{"formula": "gas-phase reaction WCl5(OtBu) → WCl5 + OtBu", "xc": "a collision-limit estimate on PBE0-D3(BJ)", "remark": "not checked against measurements; spin-orbit coupling is treated only roughly", "log10 of an upper bound on the high-pressure rate constant in s⁻¹ (200 °C)": -10.6, "log10 of an upper bound on the high-pressure rate constant in s⁻¹ (300 °C)": -5.3, "log10 of an upper bound on the high-pressure rate constant in s⁻¹ (400 °C)": -1.6}
{"formula": "gas-phase reaction [BHMe2]2 → 2 BHMe2", "xc": "a collision-limit estimate on r²SCAN-D4//PBE0-D3(BJ)", "remark": "not checked against measurements", "log10 of an upper bound on the high-pressure rate constant in s⁻¹ (200 °C)": 8.5, "log10 of an upper bound on the high-pressure rate constant in s⁻¹ (300 °C)": 10.5, "log10 of an upper bound on the high-pressure rate constant in s⁻¹ (400 °C)": 11.8}
{"formula": "the gas-phase reaction Ga(SiH3)3 → Ga(SiH3)2 + SiH3", "xc": "a collision-limit estimate on PBE0-D3(BJ)", "remark": "not checked against measurements", "log10 of an upper bound on the high-pressure rate constant in s⁻¹ (200 °C)": -11.8, "log10 of an upper bound on the high-pressure rate constant in s⁻¹ (300 °C)": -6.6, "log10 of an upper bound on the high-pressure rate constant in s⁻¹ (400 °C)": -3.0}
{"formula": "the gas-phase reaction SiF(NMe2)3 → Si(NMe2)3 + F", "xc": "a collision-limit estimate on ωB97M(2)//PBE0-D3(BJ)", "remark": "not checked against measurements", "log10 of an upper bound on the high-pressure rate constant in s⁻¹ (200 °C)": -57.0, "log10 of an upper bound on the high-pressure rate constant in s⁻¹ (300 °C)": -43.9, "log10 of an upper bound on the high-pressure rate constant in s⁻¹ (400 °C)": -34.7}
{"formula": "gas-phase reaction [Nb(OEt)5]2 → 2 Nb(OEt)5", "xc": "a collision-limit estimate on r²SCAN-D4//PBE0-D3(BJ)", "remark": "not checked against measurements", "log10 of an upper bound on the high-pressure rate constant in s⁻¹ (200 °C)": 7.4, "log10 of an upper bound on the high-pressure rate constant in s⁻¹ (300 °C)": 9.9, "log10 of an upper bound on the high-pressure rate constant in s⁻¹ (400 °C)": 11.7}
{"formula": "gas-phase reaction [InCl2(NH2)]2 → 2 InCl2(NH2)", "xc": "a collision-limit estimate on ωB97M(2)//PBE0-D3(BJ)", "remark": "not checked against measurements", "log10 of an upper bound on the high-pressure rate constant in s⁻¹ (200 °C)": -6.0, "log10 of an upper bound on the high-pressure rate constant in s⁻¹ (300 °C)": -1.3, "log10 of an upper bound on the high-pressure rate constant in s⁻¹ (400 °C)": 2.1}
{"formula": "gas-phase reaction Si(NCO)(NMe2)3 → Si(NMe2)3 + NCO", "xc": "a collision-limit estimate on PBE0-D3(BJ)", "remark": "not checked against measurements", "log10 of an upper bound on the high-pressure rate constant in s⁻¹ (200 °C)": -37.8, "log10 of an upper bound on the high-pressure rate constant in s⁻¹ (300 °C)": -27.8, "log10 of an upper bound on the high-pressure rate constant in s⁻¹ (400 °C)": -20.8}
{"formula": "the gas-phase reaction [BiCl3]2 → 2 BiCl3", "xc": "a collision-limit estimate on PBE0-D3(BJ)", "remark": "not checked against measurements", "log10 of an upper bound on the high-pressure rate constant in s⁻¹ (200 °C)": 12.4}
{"formula": "gas-phase reaction PbEt → Pb + Et", "xc": "a collision-limit estimate on CCSD(T)//PBE0-D3(BJ)", "remark": "not checked against measurements; spin-orbit coupling is treated only roughly", "log10 of an upper bound on the high-pressure rate constant in s⁻¹ (200 °C)": 2.2, "log10 of an upper bound on the high-pressure rate constant in s⁻¹ (300 °C)": 4.6, "log10 of an upper bound on the high-pressure rate constant in s⁻¹ (400 °C)": 6.2}
{"formula": "gas-phase reaction SiCl3(NEt2) → SiCl2(NEt2) + Cl", "xc": "a collision-limit estimate on CCSD(T)//PBE0-D3(BJ)", "remark": "not checked against measurements", "log10 of an upper bound on the high-pressure rate constant in s⁻¹ (200 °C)": -33.2, "log10 of an upper bound on the high-pressure rate constant in s⁻¹ (300 °C)": -24.4, "log10 of an upper bound on the high-pressure rate constant in s⁻¹ (400 °C)": -18.2}
{"formula": "gas-phase reaction Al(OSiMe3)3 → Al(OSiMe3)2 + OSiMe3", "xc": "a collision-limit estimate on ωB97M-V//PBE0-D3(BJ)", "remark": "not checked against measurements", "log10 of an upper bound on the high-pressure rate constant in s⁻¹ (200 °C)": -42.3, "log10 of an upper bound on the high-pressure rate constant in s⁻¹ (300 °C)": -31.3, "log10 of an upper bound on the high-pressure rate constant in s⁻¹ (400 °C)": -23.5}
{"formula": "gas-phase reaction InCl2(hmds) → InCl2 + hmds", "case": "hmds: bis(trimethylsilyl)amido", "xc": "a collision-limit estimate on CCSD(T)//PBE0-D3(BJ)", "remark": "not checked against measurements", "log10 of an upper bound on the high-pressure rate constant in s⁻¹ (200 °C)": -16.1, "log10 of an upper bound on the high-pressure rate constant in s⁻¹ (300 °C)": -9.7, "log10 of an upper bound on the high-pressure rate constant in s⁻¹ (400 °C)": -5.1}
{"formula": "the gas-phase reaction GaH3(OMe2) → GaH3 + Me2O", "xc": "a collision-limit estimate on r²SCAN-D4//PBE0-D3(BJ)", "remark": "not checked against measurements", "log10 of an upper bound on the high-pressure rate constant in s⁻¹ (200 °C)": 9.2, "log10 of an upper bound on the high-pressure rate constant in s⁻¹ (300 °C)": 10.4, "log10 of an upper bound on the high-pressure rate constant in s⁻¹ (400 °C)": 11.3}
{"formula": "gas-phase reaction Ba(OAc)2 → Ba(OAc) + OAc", "xc": "a collision-limit estimate on PBE0-D3(BJ)", "remark": "not checked against measurements", "log10 of an upper bound on the high-pressure rate constant in s⁻¹ (200 °C)": -36.6, "log10 of an upper bound on the high-pressure rate constant in s⁻¹ (300 °C)": -27.0, "log10 of an upper bound on the high-pressure rate constant in s⁻¹ (400 °C)": -20.2}
{"formula": "gas-phase reaction MoCl(OiPr)4 → Mo(OiPr)4 + Cl", "xc": "a collision-limit estimate on ωB97M-V//PBE0-D3(BJ)", "remark": "not checked against measurements; a ground state's spin is unsure", "log10 of an upper bound on the high-pressure rate constant in s⁻¹ (200 °C)": -18.2, "log10 of an upper bound on the high-pressure rate constant in s⁻¹ (300 °C)": -12.0, "log10 of an upper bound on the high-pressure rate constant in s⁻¹ (400 °C)": -7.7}
{"formula": "gas-phase reaction LaCl3(NH3) → LaCl3 + NH3", "xc": "a collision-limit estimate on r²SCAN-D4//PBE0-D3(BJ)", "remark": "not checked against measurements", "log10 of an upper bound on the high-pressure rate constant in s⁻¹ (200 °C)": 4.8, "log10 of an upper bound on the high-pressure rate constant in s⁻¹ (300 °C)": 7.0, "log10 of an upper bound on the high-pressure rate constant in s⁻¹ (400 °C)": 8.5}
{"formula": "the gas-phase reaction ZnF → Zn + F", "xc": "a collision-limit estimate on ωB97M-V//PBE0-D3(BJ)", "remark": "not checked against measurements", "log10 of an upper bound on the high-pressure rate constant in s⁻¹ (200 °C)": -16.8, "log10 of an upper bound on the high-pressure rate constant in s⁻¹ (300 °C)": -11.3, "log10 of an upper bound on the high-pressure rate constant in s⁻¹ (400 °C)": -7.5}
{"formula": "gas-phase reaction SnEtCl3 → SnCl3 + Et", "xc": "a collision-limit estimate on PBE0-D3(BJ)", "remark": "not checked against measurements", "log10 of an upper bound on the high-pressure rate constant in s⁻¹ (200 °C)": -9.1, "log10 of an upper bound on the high-pressure rate constant in s⁻¹ (300 °C)": -4.1, "log10 of an upper bound on the high-pressure rate constant in s⁻¹ (400 °C)": -0.6}
{"formula": "gas-phase reaction AlMe2(NEtMe) → AlMe(NEtMe) + Me", "xc": "a collision-limit estimate on r²SCAN-D4//PBE0-D3(BJ)", "remark": "not checked against measurements", "log10 of an upper bound on the high-pressure rate constant in s⁻¹ (200 °C)": -17.4, "log10 of an upper bound on the high-pressure rate constant in s⁻¹ (300 °C)": -11.2, "log10 of an upper bound on the high-pressure rate constant in s⁻¹ (400 °C)": -6.8}
{"formula": "gas-phase reaction [Lu(OEt)3]2 → 2 Lu(OEt)3", "xc": "a collision-limit estimate on PBE0-D3(BJ)", "remark": "not checked against measurements", "log10 of an upper bound on the high-pressure rate constant in s⁻¹ (200 °C)": -8.8, "log10 of an upper bound on the high-pressure rate constant in s⁻¹ (300 °C)": -3.1, "log10 of an upper bound on the high-pressure rate constant in s⁻¹ (400 °C)": 0.9}
{"formula": "gas-phase reaction SiEtF3 → SiF3 + Et", "xc": "a collision-limit estimate on ωB97M-V//PBE0-D3(BJ)", "remark": "not checked against measurements", "log10 of an upper bound on the high-pressure rate constant in s⁻¹ (200 °C)": -26.1, "log10 of an upper bound on the high-pressure rate constant in s⁻¹ (300 °C)": -18.1, "log10 of an upper bound on the high-pressure rate constant in s⁻¹ (400 °C)": -12.5}
{"formula": "the gas-phase reaction AsH2I → AsH2 + I", "xc": "a collision-limit estimate on ωB97M-V//PBE0-D3(BJ)", "remark": "not checked against measurements", "log10 of an upper bound on the high-pressure rate constant in s⁻¹ (200 °C)": -4.8, "log10 of an upper bound on the high-pressure rate constant in s⁻¹ (300 °C)": -1.3, "log10 of an upper bound on the high-pressure rate constant in s⁻¹ (400 °C)": 1.3}
{"formula": "gas-phase reaction FeI2 → FeI + I", "xc": "a collision-limit estimate on ωB97M(2)//PBE0-D3(BJ)", "remark": "not checked against measurements; a ground state's spin is unsure", "log10 of an upper bound on the high-pressure rate constant in s⁻¹ (200 °C)": -19.0, "log10 of an upper bound on the high-pressure rate constant in s⁻¹ (300 °C)": -12.8, "log10 of an upper bound on the high-pressure rate constant in s⁻¹ (400 °C)": -8.5}
{"formula": "gas-phase reaction SEt2 → SEt + Et", "xc": "a collision-limit estimate on ωB97M(2)//PBE0-D3(BJ)", "remark": "not checked against measurements", "log10 of an upper bound on the high-pressure rate constant in s⁻¹ (200 °C)": -13.6, "log10 of an upper bound on the high-pressure rate constant in s⁻¹ (300 °C)": -7.7, "log10 of an upper bound on the high-pressure rate constant in s⁻¹ (400 °C)": -3.6}